When Zn2SiGeSe6 [R3] is calculated with r2SCAN+rVV10 (remark: doubtful: it includes the strain energy of another functional's geometry), the energy of mixing from ZnGeSe3 and ZnSiSe3 in the R-3 structure is 0.812 meV/atom.